{"compound": "reaction RuCp2* → Ru(cyclo[CCHCHCHCH])(Cp)* + H* on Al-terminated RuAl(100)", "method": "RPBE//rev-vdW-DF2", "remark": "the barrier may be too low, as DFT didn't follow the whole path", "transition-state energy relative to the gas-phase reactant [eV]": 1.44}
{"compound": "an antiparallel bilayer of HfSe2 in AbC CbA stacking", "system": "under a vertical pressure of 4 GPa, sites lettered from the bottom, anions in capitals", "method": "optB86b-vdW", "remark": "not checked against measurements; sensitive to the choice of valence shells", "energy (enthalpy) measured from the AbC AcB registry [meV per unit cell]": 210.94, "vdW gap d_vdW (atomic plane to atomic plane) [Å]": 3.224}
{"compound": "TiI₄/a-Al₂O₃ with 7.2 surface OH groups per nm²", "system": "associative (non-dissociative) adsorption at 0.90 nm⁻²", "method": "HSE06-D3//r2SCAN+rVV10", "remark": "not checked against measurements; partly dissociated, with a bond stretched by over 18%; one small patch, and a learned potential made the glass; the surface is metastable, as it has a lower form; a bond of the surface opens", "adsorption energy, defined as E(adsorbate/surface) − E(surface) − E(free adsorbate) [eV]": -2.22}
{"compound": "scandium-doped wurtzite GaN (33.3% of cation sites)", "system": "(0001) film, equibiaxial strain +3%, one SQS realization, cell contents Ga₃₂Sc₁₆N₄₈", "method": "LDA", "remark": "the same calculation in r2SCAN+rVV10 missed its lab check", "optical dielectric constant normal to the c-axis": 6.34, "high-frequency dielectric constant parallel to the c axis": 6.54}
{"compound": "bare Si0.5Ge0.5(100), with buckled dimers (p(2×2)) versus amorphous SiO2 with 4.1 OH per nm²", "system": "initial uptake of PH3 with no inhibitor, gas-phase precursor at a pressure of 10 Pa", "method": "transition-state theory on r2SCAN+rVV10 (no better than guessing on published processes)", "remark": "this method missed its lab check on sticking probabilities; first steps on ideal surfaces, not a film's selectivity; one patch of a glass that a learned potential made; the limits are for a further step that takes 1 s or no time; the slab has a lower form; this approach missed its lab check on selectivity; uptake on bare SiGe may be too low", "lower bound on log10 of the ratio of the uptake rate on bare SiGe to that on SiO₂ at 400 °C": 13.9, "lower bound on log10 of the ratio of the uptake rate on bare SiGe to that on SiO₂ at 500 °C": 10.4, "lower bound on log10 of the ratio of the uptake rate on bare SiGe to that on SiO₂ at 600 °C": 7.7, "high end of the range of log10 uptake rate ratios for bare SiGe over SiO₂ at 400 °C": 21.5, "high end of the range of log10 uptake rate ratios for bare SiGe over SiO₂ at 500 °C": 19.8, "high end of the range of log10 uptake rate ratios for bare SiGe over SiO₂ at 600 °C": 17.9}
{"compound": "gas-phase oxidative addition WCp2 + SiH4 → WH(SiH3)Cp2", "method": "transition-state theory with Eckart tunneling on ωB97M-V//ωB97X-D3(BJ)", "remark": "this method missed its lab check on rates; spin-contaminated; needs a change of spin, so may be far slower; may be far slower at low pressure; strong spin-orbit coupling is left out", "log10 of the high-pressure-limit rate constant (cm³ molecule⁻¹ s⁻¹) for the singlet pathway at 100 °C": -17.8, "log10 of the high-pressure-limit rate constant (cm³ molecule⁻¹ s⁻¹) for the singlet pathway at 200 °C": -16.8, "log10 of the high-pressure-limit rate constant (cm³ molecule⁻¹ s⁻¹) for the singlet pathway at 300 °C": -16.1, "log10 of the high-pressure-limit rate constant (cm³ molecule⁻¹ s⁻¹) for the singlet pathway at 400 °C": -15.6}
{"compound": "amorphous ternary oxide containing indium and gallium in a mole ratio of 3 to 1", "system": "O atom (bonded to 3 In and 1 Ga; 3.70 Å from the defect) at an O vacancy holding two H (charge 0; as two H on metals; the missing O was bonded to 1 In and 2 Ga; nearest metals Ga at 1.8 Å, In at 2.2 Å, Ga at 2.5 Å, Ga at 2.9 Å and Ga at 3.5 Å)", "method": "LAK on r2SCAN geometries", "remark": "such values missed their lab check; a learned potential made the glass", "¹⁷O NMR quadrupolar coupling parameter C_Q [MHz]": -2.42}
{"compound": "gaseous SiFClBrI", "system": "name: bromochlorofluoroiodosilane", "method": "PBE0-D3(BJ)//ωB97X-D3(BJ)", "remark": "not checked against measurements", "adiabatic electron affinity EA_ad [eV]": 1.34, "vertical photodetachment energy of the anion [eV]": 2.83}
{"compound": "OH-covered monoclinic HfO₂(1̄11) (2.3 terminal OH nm⁻², 2.3 bridging OH nm⁻²)", "system": "band of the Si-C stretch of CH3 bonded to Si (mixed with the rock of CH3 bonded to Si; 2 modes per cell) at the reacting site after the step O-H* + SiMe2(NMe2)2 → O-SiMe2(NMe2)* + HNMe2, 1.3 nm² surface cell", "method": "PBEsol", "remark": "not checked against measurements; the product may have lower forms; rough, from few k-points", "IR intensity per cell summed over both in-plane directions [km/mol]": 61}
{"compound": "gas-phase dipolar dissociation e⁻ + AlH₂(NH₃) → AlH₂⁻ + NH₃⁺ + e⁻", "method": "ωB97M-V//ωB97X-D3(BJ)", "remark": "not checked against measurements", "Eth (thermochemical, 0 K) [eV]": 9.93}
{"compound": "non-crystalline In–Ga–Zn oxide with [In]:[Ga]:[Zn] = 2:1:3", "system": "O atom (bonded to 1 In, 1 Ga and 2 Zn; 3.53 Å from the defect) at an O vacancy (charge +2; the missing O was bonded to 2 In and 1 Zn; nearest metals Zn at 2.1 Å, In at 2.2 Å, In at 2.3 Å, In at 3.3 Å and Zn at 3.5 Å)", "method": "LAK on r2SCAN geometries", "remark": "such values missed their lab check; a learned potential made the glass", "¹⁷O NMR quadrupolar coupling parameter C_Q [MHz]": -1.21}
{"compound": "aqueous-phase scission of the germanium–oxygen bond in Ge(OH)₃-OGe(OH)₃ (a molecular model for GeO₂) by NH₃", "system": "1 M etchant, 3 more waters treated explicitly, associative channel", "method": "PBE0-D3(BJ)/SMD//B3LYP-D4", "remark": "this method missed its lab check", "G(INT3, adduct) − G(separated reactants) at 25 °C [kJ mol⁻¹]": 39.4, "free energy of the Ge–O bond-breaking transition state TS4 relative to the isolated reactants at 25 °C [kJ mol⁻¹]": 40.5, "ΔG of the product complex vs. separated reactants (25 °C) [kJ mol⁻¹]": 7.4}
{"compound": "monoclinic ZrO2", "space_group": "P21/c", "system": "W on Zr's site, in its lowest form at each charge", "method": "DD-r2SCAN", "remark": "not checked against measurements", "relaxation volume ΔV_rel of the +2 charge state, Fermi energy at the valence band edge [Å3]": -6.9, "relaxation volume ΔV_rel of the +2 charge state, Fermi energy at the conduction band edge [Å3]": -6.3, "dΔE_f/dε for (001) in-plane biaxial strain (positive in tension), q = +2, εF = 0 at the VBM [meV/%]": 170, "∂E_form/∂ε for [100] uniaxial loading with free lateral relaxation, tensile strain positive, charge +2, Fermi energy at the VBM [meV/%]": 113}
{"compound": "gas-phase dissociation Ga(dmae) → Ga + dmae", "system": "dmae: 2-dimethylaminoethoxo", "method": "CCSD(T)//ωB97X-D3(BJ)", "remark": "not checked against measurements", "bond dissociation energy (BDE) at 0 K [eV]": 4.56}
{"compound": "Co(acac)3 adsorbed on Si-terminated CoSi2(111)", "system": "acac: acetylacetonate", "method": "detailed balance with unit sticking on optB88-vdW//rev-vdW-DF2", "remark": "the same calculation in rev-vdW-DF2 missed its lab check on binding energies", "desorption rate constant at 200 °C, log10(k/s⁻¹)": 9.8, "desorption rate constant at 300 °C, log10(k/s⁻¹)": 11.8, "desorption rate constant at 400 °C, log10(k/s⁻¹)": 13.1}
{"compound": "amorphous InGaZnO₄ generated with a cooling rate of 3 K/ps", "system": "O atom (bonded to 1 In, 1 Ga and 1 Zn; 3.00 Å from the defect) at an O vacancy (charge +2; the missing O was bonded to 2 In and 1 Ga; nearest metals In at 2.5 Å, In at 2.6 Å, Ga at 2.6 Å, Ga at 3.2 Å and Zn at 3.2 Å)", "method": "HSE06 on r2SCAN geometries", "remark": "such values missed their lab check; a learned potential made the glass", "¹⁷O NMR quadrupolar coupling parameter C_Q [MHz]": 6.31}
{"compound": "gas-phase reaction MoO₂F₂ + HCl → MoO₂ClF + HF", "method": "r2SCAN-D4//ωB97X-D3(BJ)", "remark": "the same calculation in ωB97M-V missed its lab check on transition metals' reaction enthalpies", "ΔHr(T = 298 K) [kJ mol⁻¹]": 4.3}
{"compound": "Gd:Hf₀.₅Zr₀.₅O₂ in the antipolar Pbca phase, 6.25 cation% Gd, with compensating V_O on 1.56% of O sites", "system": "in-plane cell vectors of the polar phase's (001) plane scaled by -2% biaxial strain, own orientation of lowest energy, one special quasi-random Hf₁₅Zr₁₅Gd₂O₆₃ cell", "method": "r²SCAN", "remark": "not checked against measurements; 4f levels left out", "calculated VBM–CBM gap (counting any defect levels) [eV]": 4.04}
{"compound": "free pair of neutral phosphorus and titanium atoms", "system": "lowest state found, V(r)/(Z_1Z_2e²/4πε_0r)", "method": "scalar-relativistic r2SCAN", "remark": "not checked against measurements; r2SCAN's free Ti atom has a configuration that isn't the lowest in CCSD(T)", "screening function of the repulsive pair potential at 1.4 Å": 0.00296, "screening function of the repulsive pair potential at 1.5 Å": 0.00174, "screening function of the repulsive pair potential at 1.6 Å": 0.000701, "screening function of the repulsive pair potential at 1.8 Å": -0.000620, "screening function of the repulsive pair potential at 2 Å": -0.00119}
{"compound": "polar o-HfO₂ with 12.5% of the cations replaced by Al, placed by filling adjacent cation planes normal to its b axis in turn, and 3.12% of the O sites vacant for compensation", "system": "fully relaxed Hf₂₈Al₄O₆₂ supercell, single-domain, x_1 along the long axis and x_3 along P, with P referenced to fluorite", "method": "HSE06", "remark": "not checked against measurements", "C11 [GPa]": 325, "C22 [GPa]": 379, "C33 [GPa]": 362, "C23 [GPa]": 119, "C13 [GPa]": 89, "C12 [GPa]": 124}
{"compound": "wurtzite GaN", "space_group": "P63mc", "system": "Ag on Ga's site, net spin 2 μB at charge 0 and 1 μB at charge -1", "method": "HSE06", "remark": "such energies were too low in their lab check", "Eem^vert (e⁻ capture, initial q = 0) [eV]": 1.57, "E_opt (vertical), electron photoionization to the conduction band from charge -1 [eV]": 2.38, "vertical emission energy for radiative hole capture at charge state -1 [eV]": 0.84, "Franck-Condon photoionization energy for hole release from charge 0 [eV]": 1.64}
{"compound": "amorphous Si3N4 with 4.3 NH2 and 4.3 NH per nm²", "system": "reaction N-H* + MoCl5 → N-MoCl4* + HCl at a full inhibitor layer of acetic acid (bound by AcOH + NH2* → C2H3O2* + NH3; 4.3 per nm²), less one molecule per cell,, 1.16 nm² cell, gas at 10 Pa", "method": "transition-state theory on rev-vdW-DF2//r2SCAN+rVV10", "remark": "not checked against measurements; its edge-sharing tetrahedra may be unusually reactive; one patch of a glass that a learned potential made; the by-product is still bonded; the slab has a lower form; with estimated vibrations", "Arrhenius activation energy of the gaseous product's desorption step, 400 °C [eV]": 0.44, "log10 of the rate coefficient for desorption of the gaseous product in s⁻¹ at 400 °C": 12.7}
{"compound": "Si dangling bond back-bonded to two Si and one O near the interface of the HfO₂/SiO₂/Si(001) stack", "system": "0.5 Å into the Si from interface 4, the lower (001) face of Si against SiO2, total charge 0, reaction: Si-F → bare Si + F in a nearby bond", "method": "HSE06", "remark": "one path at one site in one model; the bonds that change differ from those named; not checked against measurements", "forward activation energy [eV]": 2.76, "barrier height for the reverse reaction [eV]": 0.76, "energy of reaction (final minus initial state) [eV]": 2.00}
{"compound": "amorphous TiO2 with 4.1 OH per nm²", "system": "reaction O-H* + HfCl4 → O-HfCl3* + HCl at a full inhibitor layer of trimethoxy(propyl)silane (bound by Si(nPr)(OMe)3 + H* → SiC5H13O2* + CH4O; 2.0 per nm²), less one molecule per cell,, 1.46 nm² cell, gas at 10 Pa", "method": "transition-state theory on rev-vdW-DF2//r2SCAN+rVV10", "remark": "not checked against measurements; an unconfirmed saddle; one patch of a glass that a learned potential made; with estimated vibrations", "Arrhenius activation energy Ea with the adsorbed state as initial state, T = 250 °C [eV]": 0.59, "log10 of the forward rate constant from the adsorbed state (s⁻¹) at 250 °C": 7.5, "log10 kr (reverse reaction, kr in s⁻¹) at 250 °C": 12.5, "log10 of the fraction of impinging molecules that react at 250 °C": 0.0}